Calculated properties

Crystal & Space group & System & Theory & Remark & Result \\
\hline
(0001) surface of β-Si$_3$N$_4$ with NH$_2$ and NH coverages of 6.0 and 6.0 nm⁻² & - & Hf atom (in C12H30HfN3; bonded to 3 N, and to 2 N of the surface) of the adsorbed product of the step N-H* + Hf(NEt2)4 → N-Hf(NEt2)3* + HNEt2, surface coverage 0.67 nm⁻² & r2SCAN+rVV10 & the product may have lower forms & length of the shortest hafnium–nitrogen bond 2.05 Å; Hf-N bond length (max) 2.14 Å; d$_{min}$(Hf_ads–N_surf) 2.12 Å; maximum Hf–N bond distance to the substrate 2.73 Å; height h above the top non-H atom of the adsorbate-free slab 1.8 Å \\
bixbyite indium oxide & Ia$\bar{3}$ & complex of a missing In atom and a F substitutional on O, net charge -2, on the indium lattice site with 6 In–O bonds of 2.18 Å & r2SCAN meta-GGA & such values missed their lab check, which had only other elements & initial-state In 3d core-level binding-energy shift relative to the perfect crystal, averaged over 2 atoms 2.6 Å from the defect center -0.56 eV; In 3d XPS binding energy shift from the pristine host (initial-state approximation, one atom 2.9 Å away from the defect center) -0.25 eV; In 3d XPS binding energy shift from the pristine host (initial-state approximation, one atom 3.3 Å away from the defect center) -0.97 eV; In 3d XPS binding energy shift from the pristine host (initial-state approximation, one atom 3.7 Å away from the defect center) -0.97 eV; In 3d XPS binding energy shift from the pristine host (initial-state approximation, one atom 4.2 Å away from the defect center) -1.03 eV; In 3d XPS binding energy shift from the pristine host (initial-state approximation, one atom 4.3 Å away from the defect center) -1.03 eV \\
TiF$_2$ adsorbed on the (110) facet of Al$_3$Ti with Al as the terminating layer & - & - & rev-vdW-DF2 & - & shortest Ti_ads–Ti_surf distance 2.58 Å; shortest Ti-Al distance (adsorbate Ti, surface Al) 2.83 Å; shortest F-Al distance (adsorbate F, surface Al) 1.93 Å; Ti-F bond length of the adsorbed species 1.96 Å \\
unimolecular decomposition BiI$_2$⁻ → I + BiI⁻ in vacuum & - & - & ωB97M-V//ωB97X-D3(BJ) & not checked against measurements; a ground state's spin is unsure & dissociation energy D_0 2.36 eV \\
I dissociation step SiI$_3$OC(CH$_3$)(CHC(CH$_3$)(O))(ad) → SiI$_2$OC(CH$_3$)(CHC(CH$_3$)(O))(ad) + I(ad) on the Si-terminated RhSi(011) slab (MnP-type bulk cell with b < a < c) & - & - & rev-vdW-DF2 & not checked against measurements; a lower, chelated state may have been missed & ΔE$_{rxn}$ (species adsorbed separately) -1.76 eV \\
bare Mo(110) & - & bis(tert-butylimido)bis(dimethylamido)molybdenum adsorbed on a full inhibitor layer of ethanol (bound by EtOH → C2H5O* + ½ H2; 5.9 per nm²), 1.54 nm² cell & transition-state theory on optB88-vdW//r2SCAN+rVV10 & not checked against measurements; with estimated vibrations & 150 °C rate constant for desorption as the intact molecule, as log10(k/s⁻¹) 9.3; 250 °C rate constant for desorption as the intact molecule, as log10(k/s⁻¹) 11.3; 350 °C rate constant for desorption as the intact molecule, as log10(k/s⁻¹) 12.6 \\
free-standing HfO$_2$ slab (parent phase: tetragonal P42/nmc, orientation: (100), cation layers: 16) & - & orientation given in the axes of a 3.6 × 3.6 × 5.2 Å cell, both faces clean & r2SCAN+rVV10 & not checked against measurements & diagonal component of the surface stress tensor along the 5.16 Å cell edge (tension positive) -6.56 N/m; surface stress τ transverse to the 5.16 Å unit-cell edge (τ > 0 tensile) 10.48 N/m; shear surface stress along the 5.16 Å cell edge (absolute value) 0.04 N/m \\
migration of the O atom from a deeper site toward the Si-terminated (111) surface of CoSi$_2$ & - & 2.0 O/nm², most stable site at 2.58–5.16 Å depth → most stable site at depth ≤ 2.58 Å & BEEF-vdW + harmonic transition-state theory on rescaled rev-vdW-DF2 geometries and vibrations & not checked against measurements; the thin clean slab is slightly more stable with its upper planes slid & decimal logarithm of the rate constant k in reciprocal seconds at 200 °C 3.4; decimal logarithm of the rate constant k in reciprocal seconds at 300 °C 5.0; decimal logarithm of the rate constant k in reciprocal seconds at 400 °C 6.2 \\
gaseous MgCp2 & - & name: bis(cyclopentadienyl)magnesium & ωB97M-V//ωB97X-D3(BJ) & - & ΔE for cation relaxation from the neutral equilibrium structure -0.17 eV \\
non-crystalline In–Ga–Zn oxide with [In]:[Ga]:[Zn] = 1:3:6 & - & O atom (bonded to 1 Ga and 2 Zn at 1.88 to 1.96 Å), undefected host, quenched structure no. 3 & r2SCAN with semicore states & such values missed their lab check; a learned potential made the glass & ¹⁷O quadrupole coupling constant (C_Q) 2.29 MHz \\
gas-phase reaction Al(C2H5)2(MeCp) → AlH(C2H5)(MeCp) + C2H4 & - & - & transition-state theory on CCSD(T)//PBE0-D3(BJ) with Lindemann falloff & the same calculation in ωB97M-V missed its lab check on main-group rates & log10 of the first-order rate constant in s⁻¹ at 300 °C under 100 Pa of N$_2$ -2.1 \\
Cu interstitial in a-La$_2$Si$_2$O$_7$ & - & total charge -1, E$_F$ halfway between the band edges, sample mean over cells with the metal at each cell's lowest-energy site & PBEsol on r2SCAN geometries & not checked against measurements; a learned potential made the glass & insertion energy relative to bulk Cu 2.99 eV; solution energy relative to a free copper atom -1.09 eV \\
surface dissociation step PF$_2$* + * → PF* + F* on Al/Co-terminated CoAl(110) & - & - & rev-vdW-DF2 & this method missed its lab check & barrier height from the adsorbed reactant to the transition state 0.23 eV \\
reaction cyclo[CCCHCHCH]* → CHCHCCCH* on Co/Si-terminated CoSi(100) precovered with 16.2 Si per nm² & - & periodic surface cell of 1.17 square nanometres & harmonic transition-state theory on optB88-vdW//rev-vdW-DF2 & the same calculation in rev-vdW-DF2 missed its lab check on clean surfaces' barriers; the surface itself rearranges; the layer rearranges into a lower form than its reference; an adsorbed state may be short-lived; the barrier may be far too high, as the path may not begin at the reactant's lowest pose; the layer is metastable & base-10 logarithm of the reverse reaction rate constant in s⁻¹ at 300 °C -3.0 \\
hydrolysis of the Si–N bond in the silicon nitride cluster model Si(OH)$_3$-NH$_2$ by water in aqueous solution & - & 1 further explicit water, in pure water, associative path & ωB97M-V/SMD//B3LYP-D4 & this method missed its lab check; ωB97M-V's Si-N barriers are far below those from measured etch rates & electronic part (gas phase) of the Gibbs activation barrier at 25 °C 36.3 kJ mol⁻¹; solvation contribution to the Gibbs free energy of activation (implicit solvent, 25 °C) -21.9 kJ mol⁻¹; contribution of the zero-point energy change to the free energy of activation at 25 °C 10.4 kJ mol⁻¹; thermal enthalpy part of the Gibbs energy barrier at 25 °C -7.8 kJ mol⁻¹; −TΔS‡ at 25 °C 50.9 kJ mol⁻¹ \\
reaction BC* → B* + C* on Al-terminated γ-TiAl(110) & - & - & harmonic transition-state theory on rev-vdW-DF2 & this method missed its lab check on barriers & 200 °C forward rate constant, log10(k/s⁻¹) 0.1; 300 °C forward rate constant, log10(k/s⁻¹) 2.4; 400 °C forward rate constant, log10(k/s⁻¹) 4.0; log10 of the reverse rate constant in s⁻¹ at 300 °C, per site at unit coverages 7.2 \\
free pair of neutral barium and iridium atoms & - & lowest-lying state found, rV(r)/(Z_1Z_2) in atomic units & scalar-relativistic r2SCAN & not checked against measurements; lacks spin-orbit coupling, which matters here & Coulomb screening function at an internuclear distance of 2 Å -8.97e-05; Coulomb screening function at an internuclear distance of 2.2 Å -0.000137 \\
gaseous PtF2⁺ & - & quartet, cation of: platinum difluoride & ωB97X-D3(BJ) & - & Pt–F distance (center to ligand) 1.789 Å; F–Pt–F angle 180 deg \\
hexagonal ruthenium & P6$_3$/mmc & free-standing (0001) slab, 0.43 nm thick,, d = 2 ML, current parallel to [11$\bar{2}$0], T = 300 K & PBEsol on rescaled r2SCAN geometries & not checked against measurements & ballistic conductance per unit width 8.81 G₀/nm; area-normalized ballistic conductance 1.61 ×10¹⁵ S/m²; area-normalized ballistic conductance relative to bulk 1.09; conductivity relative to bulk at the same constant relaxation time 0.805 \\
gaseous Sb(CF3)Cl2⁻ & - & doublet, anion of: dichloro(trifluoromethyl)antimony & ωB97X-D3(BJ) & - & ZPE correction 0.408 eV; smallest harmonic wavenumber 12 cm⁻¹; largest harmonic wavenumber 1154 cm⁻¹ \\
orthorhombic HZO & Cmmm & In substitutional on Zr & r2SCAN meta-GGA & - & r$_{min}$(In–O), charge state q = 0 2.14 Å; Δr(In) from the lattice site, q = 0 0.08 Å; r$_{min}$(In–O), charge state q = -1 2.14 Å; Δr(In) from the lattice site, q = -1 0.00 Å \\
Ce-doped polar orthorhombic ZrO$_2$ (Pca2₁) with Ce on 6.25% of cation sites & - & biaxially strained (-3%) (001) film, single Zr$_{30}$Ce$_2$O$_{64}$ SQS, coherent polarization reversal, O-crossing path through Pbcm (cation planes traversed) & DFT (PBEsol) & not checked against measurements & polarisation switching barrier 95.4 meV per formula unit; relative energy of the reversed state (initial state = 0, dopants not redistributed) -0.2 meV per formula unit; ferroelectric polarization P$_s$ along c, half of the total reversal 2P_s 66.8 μC/cm² \\
amorphous Ga-Zn oxide (Ga:Zn = 1:2) & - & O vacancy (charge +1; the missing O was bonded to 1 Ga and 2 Zn; nearest metals Zn at 1.4 Å, Ga at 1.8 Å, Zn at 3.0 Å, Zn at 3.3 Å and Ga at 3.4 Å) & HSE06 hybrid DFT & not checked against measurements; a learned potential made the glass & energy with respect to the mean of the two adjacent charge states (positive means this state is never stable) 0.59 eV \\
non-crystalline In–Ga–Zn oxide with [In]:[Ga]:[Zn] = 1:3:2 & - & O atom (bonded to 3 In and 1 Ga; 3.87 Å from the defect) at an O vacancy (charge +2; the missing O was bonded to 1 In and 3 Ga; nearest metals Ga at 2.2 Å, In at 2.3 Å, Ga at 2.5 Å, Ga at 2.6 Å and Ga at 3.0 Å) & r2SCAN meta-GGA & such values missed their lab check; a learned potential made the glass & ¹⁷O quadrupole coupling constant (C_Q) -3.29 MHz; η (EFG) 0.42 \\